Computed values

Formula & Case & Theory & Remark & Result \\
\hline
disordered RuO$_2$/Ru(0001) with 3.8 OH nm⁻², a stand-in for ruthenium's native oxide & reaction Ru(EtCp)2 → C14H17Ru* + H* (by C-H scission, on the surface's metal atoms; Ru(EtCp)2 = bis(ethylcyclopentadienyl)ruthenium) at a full inhibitor layer of (dimethylamino)trimethylsilane (bound by SiMe3(NMe2) + H* → SiC3H9* + C2H7N; 2.5 per nm²), less one molecule per cell,, 1.57 nm² cell, gas at 10 Pa & transition-state theory on r2SCAN+rVV10 & not checked against measurements; from a constrained structure, not a true saddle; one patch of a glass that a learned potential made; other bonds change too; the product can fall back, so it assumes a further step that takes 1 s; with estimated vibrations & log10(r$_{net}$ / s⁻¹) per site at 150 °C, competing reactions neglected -10.6; log10(r$_{net}$ / s⁻¹) per site at 250 °C, competing reactions neglected -11.5; log10(r$_{net}$ / s⁻¹) per site at 350 °C, competing reactions neglected -12.1 \\
amorphous Al2O3 with 7.2 OH per nm² & reaction [CHO2]* + MoCl5 → Cl* + [CHO2]MoCl4* at a full inhibitor layer of HCOOH (bound by HCOOH + OH* → CHO2* + H2O; 4.5 per nm²), less one molecule per cell,, 1.11 nm² cell, gas at 10 Pa & transition-state theory on rev-vdW-DF2//r2SCAN+rVV10 & not checked against measurements; one patch of a glass that a learned potential made; other bonds change too; the product can fall back, so it assumes a further step that takes 1 s; the slab has a lower form; with estimated vibrations & log10(r$_{net}$ / s⁻¹) per site at 250 °C, competing reactions neglected -13.0; log10(r$_{net}$ / s⁻¹) per site at 400 °C, competing reactions neglected -13.2; log10(r$_{net}$ / s⁻¹) per site at 550 °C, competing reactions neglected -13.2 \\
clean (110) facet of Mo & reaction MoO2Cl2 → MoO2Cl* + Cl* at a full inhibitor layer of pivalic acid (bound by tBuCOOH → C5H9O* + O* + ½ H2; 2.6 per nm²), 1.54 nm² cell, gas at 10 Pa & transition-state theory on rev-vdW-DF2//r2SCAN+rVV10 & not checked against measurements; from a constrained structure, not a true saddle; the product can fall back, so it assumes a further step that takes 1 s; the top may be a constrained point on the way into the layer; with estimated vibrations & log10(r$_{net}$ / s⁻¹) per site at 250 °C, competing reactions neglected -5.5; log10(r$_{net}$ / s⁻¹) per site at 400 °C, competing reactions neglected -7.5; log10(r$_{net}$ / s⁻¹) per site at 550 °C, competing reactions neglected -8.7 \\
amorphous Si3N4 with 4.3 NH2 and 4.3 NH per nm² & reaction N-H* + Hf(OtBu)4 → N-Hf(OtBu)3* + tBuOH (Hf(OtBu)4 = tetrakis(tert-butoxo)hafnium) at a full inhibitor layer of acetic acid (bound by AcOH + NH2* → C2H3O2* + NH3; 4.3 per nm²), 1.16 nm² cell, gas at 10 Pa & transition-state theory on ωB97M-V//r2SCAN+rVV10 & not checked against measurements; crowded by its periodic images; from a constrained structure, not a true saddle; its edge-sharing tetrahedra may be unusually reactive; one patch of a glass that a learned potential made; the slab has a lower form; with estimated vibrations & log10(r$_{net}$ / s⁻¹) per site at 150 °C, competing reactions neglected -21.2; log10(r$_{net}$ / s⁻¹) per site at 250 °C, competing reactions neglected -18.5; log10(r$_{net}$ / s⁻¹) per site at 350 °C, competing reactions neglected -16.7 \\
amorphous Ta$_2$O$_5$ film surface with an areal OH density of 4.7/nm² & reaction MoCl5 → MoCl4* + Cl* at a full inhibitor layer of aniline (bound by aniline + OH* → C6H6N* + H2O; 3.9 per nm²), 1.27 nm² cell, gas at 10 Pa & transition-state theory on HSE06-D3(BJ)//r2SCAN+rVV10 & not checked against measurements; from a constrained structure, not a true saddle; its electronic state is in doubt; one patch of a glass that a learned potential made; other bonds change too; the adsorbed precursor is ionized, so this holds only at about one per cell; the constraint may raise the top; the product can fall back, so it assumes a further step that takes 1 s; the slab has a lower form; with estimated vibrations & log10(r$_{net}$ / s⁻¹) per site at 250 °C, competing reactions neglected -15.3; log10(r$_{net}$ / s⁻¹) per site at 400 °C, competing reactions neglected -14.9; log10(r$_{net}$ / s⁻¹) per site at 550 °C, competing reactions neglected -14.5 \\
amorphous SiO$_2$ film surface with an areal OH density of 4.1/nm² & reaction O-H* + MoO2Cl2 → O-MoO2Cl* + HCl at a full inhibitor layer of ethanol (bound by EtOH + OH* → C2H5O* + H2O; 3.4 per nm²), less one molecule per cell,, 1.45 nm² cell, gas at 10 Pa & transition-state theory on HSE06-D3(BJ)//r2SCAN+rVV10 & not checked against measurements; one patch of a glass that a learned potential made; the slab has a lower form; with estimated vibrations & log10(r$_{net}$ / s⁻¹) per site at 250 °C, competing reactions neglected 0.0; log10(r$_{net}$ / s⁻¹) per site at 400 °C, competing reactions neglected -0.1; log10(r$_{net}$ / s⁻¹) per site at 550 °C, competing reactions neglected -0.1 \\
amorphous InGaZnO$_4$ film surface with an areal OH density of 6.9/nm² & reaction MoO2Cl2 → MoO2Cl* + Cl*, 1.16 nm² cell, gas at 10 Pa & transition-state theory on r2SCAN+rVV10 & this method missed its lab check on sticking probabilities; no saddle was found; one patch of a glass that a learned potential made; the adsorbed molecule has a nearly broken bond; the product can fall back, so it assumes a further step that takes 1 s; the slab has a lower form & log10(r$_{net}$ / s⁻¹) per site at 150 °C, competing reactions neglected 4.3; log10(r$_{net}$ / s⁻¹) per site at 250 °C, competing reactions neglected 4.2; log10(r$_{net}$ / s⁻¹) per site at 350 °C, competing reactions neglected 3.6; log10(r$_{net}$ / s⁻¹) per site at 450 °C, competing reactions neglected 1.4 \\
W native oxide, modeled as a-WO$_3$ with 4.1 OH/nm² & reaction O-H* + Ru(EtCp)2 → O-Ru(EtCp)* + EtCpH (Ru(EtCp)2 = bis(ethylcyclopentadienyl)ruthenium) at a full inhibitor layer of (dimethylamino)trimethylsilane (bound by SiMe3(NMe2) + H* → SiC3H9* + C2H7N; 2.7 per nm²), 1.46 nm² cell, gas at 10 Pa & transition-state theory on rev-vdW-DF2//r2SCAN+rVV10 & not checked against measurements; a higher saddle may lie on the way; an unconfirmed saddle; one patch of a glass that a learned potential made; with estimated vibrations & log10(r$_{net}$ / s⁻¹) per site at 150 °C, competing reactions neglected -38.0; log10(r$_{net}$ / s⁻¹) per site at 250 °C, competing reactions neglected -30.9; log10(r$_{net}$ / s⁻¹) per site at 350 °C, competing reactions neglected -26.1 \\
clean (0001) facet of Ru & reaction [C5H5N]* + Ru(chd)(CO)3 → [C5H5N]Ru(chd)(CO)2* + CO (Ru(chd)(CO)3 = tricarbonyl(1,3-cyclohexadiene)ruthenium) at a full inhibitor layer of pyridine (bound by pyridine → pyridine*; 2.5 per nm²), 1.57 nm² cell, gas at 10 Pa & transition-state theory on r2SCAN+rVV10 & not checked against measurements; with estimated vibrations & log10(r$_{net}$ / s⁻¹) per site at 150 °C, competing reactions neglected -14.4; log10(r$_{net}$ / s⁻¹) per site at 250 °C, competing reactions neglected -12.4; log10(r$_{net}$ / s⁻¹) per site at 350 °C, competing reactions neglected -11.0 \\
clean (110) facet of W & reaction [C5H4N]* + Hf(OtBu)4 → OtBu* + [C5H4N]Hf(OtBu)3* (Hf(OtBu)4 = tetrakis(tert-butoxo)hafnium) at a full inhibitor layer of pyridine (bound by pyridine → C5H4N* + ½ H2; 4.7 per nm²), less one molecule per cell,, 1.48 nm² cell, gas at 10 Pa & transition-state theory on rev-vdW-DF2//r2SCAN+rVV10 & not checked against measurements; from a constrained structure, not a true saddle; the final products' energy is unknown; with estimated vibrations & log10(r$_{net}$ / s⁻¹) per site at 150 °C, competing reactions neglected -42.9; log10(r$_{net}$ / s⁻¹) per site at 250 °C, competing reactions neglected -36.2; log10(r$_{net}$ / s⁻¹) per site at 350 °C, competing reactions neglected -31.5 \\
OH- and H-passivated Si(100)-(2×1) with one of each on every dimer and the OH groups lined up on a single side of the row & reaction Si-H* + SiMe3(NMe2) → Si-SiMe3* + HNMe2 (SiMe3(NMe2) = (dimethylamino)trimethylsilane), 1.18 nm² cell, gas at 10 Pa & transition-state theory on ωB97M-V//r2SCAN+rVV10 & r2SCAN+rVV10 missed its lab check on sticking probabilities; with estimated vibrations & log10(r$_{net}$ / s⁻¹) per site at 150 °C, competing reactions neglected -12.6; log10(r$_{net}$ / s⁻¹) per site at 250 °C, competing reactions neglected -10.6; log10(r$_{net}$ / s⁻¹) per site at 350 °C, competing reactions neglected -9.3; log10(r$_{net}$ / s⁻¹) per site at 450 °C, competing reactions neglected -8.3 \\
clean (111) facet of Cu & reaction BuPO3H2 → C4H10O3P* + H* (by C-H scission; BuPO3H2 = butylphosphonic acid), 1.48 nm² cell, gas at 10 Pa & transition-state theory on r2SCAN+rVV10 & this method missed its lab check on sticking probabilities; assumes that the H is carried off; with estimated vibrations & log10(r$_{net}$ / s⁻¹) per site at 150 °C, competing reactions neglected -3.2; log10(r$_{net}$ / s⁻¹) per site at 250 °C, competing reactions neglected -2.0; log10(r$_{net}$ / s⁻¹) per site at 350 °C, competing reactions neglected -1.8; log10(r$_{net}$ / s⁻¹) per site at 450 °C, competing reactions neglected -1.7 \\
TiN(111), with a full layer of O in the places of the next N, and H on one O in three & reaction O-H* + MoCp2H2 → O-MoH2(C5H5)* + CpH (MoCp2H2 = bis(cyclopentadienyl)dihydridomolybdenum), 0.93 nm² cell, gas at 10 Pa & transition-state theory on r2SCAN+rVV10 & this method missed its lab check on sticking probabilities; a higher saddle may lie on the way; a lower path may exist; with estimated vibrations & log10(r$_{net}$ / s⁻¹) per site at 150 °C, competing reactions neglected -18.6; log10(r$_{net}$ / s⁻¹) per site at 250 °C, competing reactions neglected -15.2; log10(r$_{net}$ / s⁻¹) per site at 350 °C, competing reactions neglected -12.9; log10(r$_{net}$ / s⁻¹) per site at 450 °C, competing reactions neglected -11.2 \\
hydroxylated monoclinic HfO2(-111), with 2.3 terminal OH and 2.3 bridging OH per nm² & reaction Hf(NMe2)4 → Hf(NMe2)3* + NMe2* (with further changes of bonds; Hf(NMe2)4 = tetrakis(dimethylamido)hafnium), 1.31 nm² cell, gas at 10 Pa & transition-state theory on optB88-vdW//r2SCAN+rVV10 & r2SCAN+rVV10 missed its lab check on sticking probabilities; other bonds change too; with estimated vibrations & log10(r$_{net}$ / s⁻¹) per site at 150 °C, competing reactions neglected 4.0; log10(r$_{net}$ / s⁻¹) per site at 250 °C, competing reactions neglected 4.1; log10(r$_{net}$ / s⁻¹) per site at 350 °C, competing reactions neglected 4.0; log10(r$_{net}$ / s⁻¹) per site at 450 °C, competing reactions neglected 4.0 \\
(2×1)-reconstructed Si$_{0.5}$Ge$_{0.5}$(100) with each dimer atom capped by one H & reaction Ge-H* + SiH4 → Ge-SiH3* + H2, 1.22 nm² cell, gas at 10 Pa & transition-state theory on ωB97M-V//r2SCAN+rVV10 & r2SCAN+rVV10 missed its lab check on sticking probabilities; one random arrangement of the alloy & log10(r$_{net}$ / s⁻¹) per site at 150 °C, competing reactions neglected -23.0; log10(r$_{net}$ / s⁻¹) per site at 250 °C, competing reactions neglected -18.1; log10(r$_{net}$ / s⁻¹) per site at 350 °C, competing reactions neglected -14.8; log10(r$_{net}$ / s⁻¹) per site at 450 °C, competing reactions neglected -12.4 \\
amorphous Si2N2O with 1.7 NH2, 3.4 OH and 3.4 NH per nm² & reaction N-H* + Si2H6 → N-SiH2(SiH3)* + H2, 1.18 nm² cell, gas at 10 Pa & transition-state theory on r2SCAN+rVV10 & this method missed its lab check on sticking probabilities; its edge-sharing tetrahedra may be unusually reactive; one patch of a glass that a learned potential made; the slab has a lower form; with estimated vibrations & log10(r$_{net}$ / s⁻¹) per site at 150 °C, competing reactions neglected -13.7; log10(r$_{net}$ / s⁻¹) per site at 250 °C, competing reactions neglected -11.2; log10(r$_{net}$ / s⁻¹) per site at 350 °C, competing reactions neglected -9.5; log10(r$_{net}$ / s⁻¹) per site at 450 °C, competing reactions neglected -8.2 \\